Computed values

According to LAK on r²SCAN geometries, the metal atom (of those within 4 Å) whose 1s level changes most at an O vacancy (charge +2) in amorphous In-Zn oxide (In:Zn = 1:3) (remark: such values missed their lab check; a learned potential made the glass; some sites include a lasting rearrangement of the glass) has a size of the quadrupole coupling C_Q of ⁶⁷Zn (mean over 15 sites where that is Zn) of 38.0 MHz, a size of the quadrupole coupling C_Q of ⁶⁷Zn (lowest of 15 sites where that is Zn) of 14.8 MHz, a size of the quadrupole coupling C_Q of ⁶⁷Zn (highest of 15 sites where that is Zn) of 58.4 MHz, a scatter (1σ) of the size of the quadrupole coupling C_Q of ⁶⁷Zn (over 15 sites where that is Zn) of 16.7 MHz, a size of the quadrupole coupling C_Q of ⁶⁷Zn (mean over the 7 sites where it's bonded to 3 O) of 54.4 MHz and a size of the quadrupole coupling C_Q of ⁶⁷Zn (mean over the 8 sites where it's bonded to 4 O) of 23.7 MHz. According to ωB97M-V//ωB97X-D3(BJ), gaseous Ru(Me-amd)⁺ (triplet, cation of: (N,N'-dimethylacetamidinato)ruthenium) (remark: the singlet is spin-contaminated, so the true gap is probably about twice this) has an electronic energy of the singlet relative to the triplet of 0.29 eV. According to HSE06 on r²SCAN geometries, an O atom (bonded to 2 In and 2 Ga at 1.90 to 2.23 Å) in amorphous indium gallium oxide with an atomic In:Ga ratio of 1:2 (no defects, quench #1) (remark: such values missed their lab check; a learned potential made the glass) has a quadrupole coupling C_Q of ¹⁷O of -2.99 MHz. According to a collision-limit estimate on CCSD(T)//PBE0-D3(BJ), the gas-phase reaction In(OMe)3 → In(OMe)2 + OMe (remark: not checked against measurements) has a log10 of an upper bound on the high-pressure rate constant in s⁻¹ (200 °C) of -12.9, a log10 of an upper bound on the high-pressure rate constant in s⁻¹ (300 °C) of -7.4 and a log10 of an upper bound on the high-pressure rate constant in s⁻¹ (400 °C) of -3.5. According to transition-state theory on r²SCAN+rVV10 (no better than guessing on published processes), the initial uptake of MoCl5 with no inhibitor on bare NiAl(110) vs. amorphous SiO2 (4.1 OH nm⁻²) (partial pressure of the precursor: 10 Pa) (remark: this method missed its lab check on sticking probabilities; first steps on ideal surfaces, not a film's selectivity; one patch of a glass that a learned potential made; the slab has a lower form; this approach missed its lab check on selectivity; uptake on NiAl(110) may be too high; uptake on SiO2 may be too low) has a log10 of the uptake rate on NiAl(110) over that on SiO2 (250 °C) of 1.0, a log10 of the uptake rate on NiAl(110) over that on SiO2 (400 °C) of 1.8 and a log10 of the uptake rate on NiAl(110) over that on SiO2 (550 °C) of 2.2. At the RPBE//rev-vdW-DF2 level, CHCHC adsorbed on the Mo/N-terminated (001) surface of β-Mo2N (remark: the same calculation in rev-vdW-DF2 missed its lab check) shows a formation energy (against CH4(g) and H2(g)) of 4.37 eV. At the r²SCAN+rVV10 level, HNEt2 adsorbed on amorphous HfO2 with 6.7 OH per nm² (molecularly adsorbed at 0.84 per nm²) (remark: one small patch, and a learned potential made the glass) shows a net Bader charge on the adsorbate of 0.05 e and a vacuum level shift on adsorption of -0.40 eV. At the r²SCAN+rVV10 level, single lithium adatom on suspended monolayer WS2 (1H polytype) without defects (transition state for permeation through the layer) shows a distance from the sheet's mid-plane of 0.00 Å, a Bader charge of Li of 0.79 e, a Hirshfeld moment of Li of 0.03 μB, a net spin moment of 1 μB, a shortest Li-W distance of 2.16 Å and a shortest Li-S distance of 2.32 Å. At the PBE0-D3(BJ)//ωB97X-D3(BJ) level, the gas-phase dissociative electron attachment e⁻ + Ru(Me-amd)(CO)2 → Ru(Me-amd)(CO)⁻ + CO (Me-amd: N,N'-dimethylacetamidinato) (remark: not checked against measurements) shows a thermochemical threshold energy at 0 K of 1.49 eV. According to harmonic transition-state theory on optB88-vdW//rev-vdW-DF2, the dissociation of adsorbed Ir(acac)3 into adsorbed Ir(acac)2 and adsorbed acac on Ir(111) (acac: acetylacetonate) (remark: the same calculation in rev-vdW-DF2 missed its lab check on barriers; the barrier may be far too high, as the path may not begin at the reactant's lowest pose; DFT didn't follow the whole path) has a log10 of the forward rate constant in s⁻¹ (200 °C) of 0.7, a log10 of the forward rate constant in s⁻¹ (300 °C) of 3.1, a log10 of the forward rate constant in s⁻¹ (400 °C) of 4.7, a log10 of the backward rate constant in s⁻¹ (300 °C, per site at unit coverages) of -5.9 and a log10 of the reaction probability per collision from the gas (300 °C) of -0.3. At the rev-vdW-DF2//r²SCAN+rVV10 level, the reaction NH3(g) → N(surface) + 3/2 H2(g) on initially bare Ru(0001), after adsorbing 4.0 N per nm² (0.76 nm² cell) (remark: r2SCAN+rVV10 missed its lab check) shows a mean reaction energy (from zero up to this coverage) of -0.26 eV. At the optB88-vdW//rev-vdW-DF2 level, the reaction CH2CH2OH* → CH2CHOH* + H* on Co(0001) (remark: not checked against measurements) shows a reaction energy (each species adsorbed separately) of -0.28 eV. At the ωB97M-V//ωB97X-D3(BJ) level, the gas-phase dissociation SiMe2Cl2⁺ → SiMeCl2⁺ + CH3 (remark: not checked against measurements) shows a dissociation energy at 0 K of 0.96 eV. At the r²SCAN+rVV10 level, the reaction H(g) + H* → H2(g) (abstraction by a radical) at a surface Si atom on H-covered Si(111) (1.15 nm² cell) (remark: not checked against measurements) shows a reaction energy (from the separated reactants to the separated products) of -1.18 eV, a reaction energy (from the separated reactants to the adsorbed products, before desorption) of -1.20 eV and a desorption energy of the gaseous product of 0.03 eV. According to r²SCAN with semicore states, an O atom (bonded to 1 In, 2 Ga and 1 Zn at 1.89 to 2.21 Å) in amorphous In-Ga-Zn oxide (In:Ga:Zn = 2:2:1) (defect-free, quenched sample 5) (remark: such values missed their lab check; a learned potential made the glass; the sign means little, as η is near 1) has a quadrupole coupling C_Q of ¹⁷O of -1.36 MHz. According to PBEsol ΔSCF on r²SCAN+rVV10 geometries, a Si atom (in Cl4Si2; bonded to 3 Cl and Si) of the adsorbed product of the step O-Si(SiCl3)Cl2* + H → O-Si(SiCl3)Cl* + HCl (earlier: Si2Cl6 binds at O-H and loses Cl as HCl; SiCl3 = trichlorosilyl) on (101) face of alpha-cristobalite SiO2 carrying 4.9 hydroxyls per square nanometre as single silanols (areal coverage of 0.61 per square nanometer) (remark: not checked against measurements; the product may have lower forms) has a core-level Si 2p3/2 binding-energy shift (relative to Si bonded to 3 Cl and Si in gaseous Si2Cl6) of -0.83 eV. According to r²SCAN+rVV10 with HSE06 band edges, interstitial sodium in hexagonal boron nitride (chemical potentials referenced to the elemental phases) (remark: a lower state may be missing; not checked against measurements) has a formation energy with Fermi level in mid gap of 0.77 eV and a most stable charge with Fermi level in mid gap of 1 e. According to HISS, one added water molecule (whole or as two hydroxyls) in amorphous Ga-Zn oxide (Ga:Zn = 2:1) (at a site beside a void where it rests at charge 0 as two hydroxyls, with O bonded to Zn at 1.99 Å, Zn at 2.00 Å, Zn at 2.18 Å, and O bonded to Zn at 2.01 Å, Zn at 2.04 Å, Ga at 2.12 Å, Fermi level at the conduction band minimum, against water vapour) (remark: a learned potential made the glass; not checked against measurements, and a related check on crystals missed; without dispersion; one site in one model) has a formation energy (charge 0) of -1.53 eV. According to LAK with a full core hole on r²SCAN geometries, an O atom (neighbours Ga at 1.83 Å (which has 4 O), Zn at 1.89 Å (4 O), Ga at 2.00 Å (4 O), In at 2.65 Å (6 O); 2.06 Å from the defect) at an O vacancy (charge +2; the missing O was bonded to 2 Ga and 1 Zn; nearest metals Ga at 1.9 Å, Zn at 1.9 Å, Ga at 2.0 Å, Zn at 3.2 Å and Zn at 3.3 Å) in a-InGaZnO4 cooled at a rate of 3 × 10¹² K/s (broadening width 1 eV, energies corrected to reproduce the experimental peak in ZnO) (remark: not checked against measurements; a learned potential made the glass) has a peak cross-section of the O K-edge absorption (the only peak) of 1.19 Mb. According to DFT (LDA), P42/nmc tetragonal ZrO2 containing 6.25% gallium and 6.25% niobium on the metal sites (zero external stress, random alloy modelled by one Zr28Ga2Nb2O64 SQS) (remark: not checked against measurements) has a shortest edge of the pseudocubic cell of 5.010 Å, a middle edge of the pseudocubic cell of 5.018 Å and a longest edge of the pseudocubic cell of 5.127 Å. At the rev-vdW-DF2 level, CH3NCH adsorbed at the Ni-terminated (100) face of δ-Ni2Si, with axes b < a < c (remark: this method missed its lab check) shows a formation energy (against CH4(g), NH3(g) and H2(g)) of 1.86 eV. At the scalar-relativistic ωB97M-V level, an isolated neutral H–Cu atom pair (lowest electronic state found, classical scattering, repulsive part of the potential, vs. center-of-mass energy) (remark: not checked against measurements) shows a momentum-transfer cross section (at 100 eV) of 0.712 Å², a momentum-transfer cross section (at 300 eV) of 0.340 Å², a momentum-transfer cross section (at 1000 eV) of 0.125 Å² and a momentum-transfer cross section (at 3000 eV) of 0.0379 Å². According to LAK on r²SCAN geometries, an O atom (bonded to 3 In; 3.01 Å from the defect) at an O vacancy holding two H (charge 0; as two H on metals; the missing O was bonded to 3 In; nearest metals In at 2.0 Å, In at 2.2 Å, In at 2.5 Å, Zn at 2.6 Å and In at 3.6 Å) in amorphous In-Ga-Zn oxide (In:Ga:Zn = 3:1:1) (remark: such values missed their lab check; a learned potential made the glass) has a quadrupole coupling C_Q of ¹⁷O of 4.28 MHz. According to DFT-PBEsol, w-AlN:Sc with Sc at 41.7% of cation sites ((0001)-oriented film at -2% biaxial strain, single Al28Sc20N48 special quasirandom structure, monodomain) (remark: not checked against measurements) has an elastic constant C11 of 294 GPa, an elastic constant C12 of 156 GPa, an elastic constant C13 of 139 GPa, an elastic constant C33 of 201 GPa and an elastic constant C44 of 81 GPa. According to r²SCAN+rVV10, the etch step PF3(g) → F (on 1 Ga) + PF2 (on 1 Ga and 1 N) (PF3 breaking its P-F bond) on clean (10-10) facet of GaN (0.99 nm² slab model) (remark: the path starts from an adduct) has a zero-point correction to the adsorption energy before reaction of 0.05 eV. According to optB86b-vdW on r²SCAN geometries, a silver dopant on an aluminum site in ruthenium aluminide (space group Pm-3m) (remark: not checked against measurements) has a solution energy (against bulk Ag and bulk Al) of 3.27 eV. According to DD-PBE0 on HSE06 geometries, Al on Si's site in 4H-SiC (space group P63mc) (4H polytype, charge 0, spin 1/2, on the hexagonal site of Si, about C1 symmetry, nucleus: C with 3 Si at 1.85 to 1.86 Å and 1 Al at 2.01 Å, with the most spin) (remark: the cell is far too small for this state; sensitive to the k-mesh) has a net spin on the atom (in its Voronoi cell) of 0.097 electrons. At the r²SCAN-D4//ωB97X-D3(BJ) level, dissociative electron ionisation of an isolated TeO2 molecule giving neutral TeO, O⁺ and 2 outgoing electrons (remark: not checked against measurements) shows a thermochemical threshold energy at 0 K of 17.45 eV. According to HISS, F_i in a-In-Ga-Zn-O (In:Ga:Zn = 2:1:1) (site occupied as fluoride at defect charge -1, F bound 2.02 Å from Zn and 2.13 Å from In, electron chemical potential at the CBM, ½F2 reference state) (remark: a learned potential made the glass; not checked against measurements; one site in one model; includes a lasting rearrangement of the glass) has a formation energy (charge -1) of -3.49 eV. According to HSE06 ΔSCF on r²SCAN+rVV10 geometries, a C atom (bonded to 3 H and N; 2.0 Å above the adsorbate-free surface's top heavy atom) of intact adsorbed SiMe3(NMe2) on clean β-Si3N4(0001) slab (areal coverage of 0.67 per square nanometer) (remark: not checked against measurements; the surface is metastable, as it has a lower form; at best metastable, as a reacted form is lower) has a core-level C 1s binding-energy shift (relative to C bonded to 3 H and N in gaseous SiMe3(NMe2)) of 0.26 eV. According to DFT-HSE06, interstitial chlorine in 2H-tungsten disulfide (space group P63/mmc) has a distance from the Cl atom to its nearest neighbour, S (charge +1) of 1.91 Å and a distance from the Cl atom to its nearest neighbour, S (charge -1) of 2.62 Å. At the scalar-relativistic r²SCAN level, an isolated neutral Si–Pd atom pair (for the lowest-energy unrestricted determinant found) shows an expectation value of S² (1.1 Å apart) of 2.01, an expectation value of S² (1.2 Å apart) of 2.01, an expectation value of S² (1.3 Å apart) of 2.01, an expectation value of S² (1.4 Å apart) of 0.00, an expectation value of S² (1.5 Å apart) of 0.00 and an expectation value of S² (1.6 Å apart) of 0.00.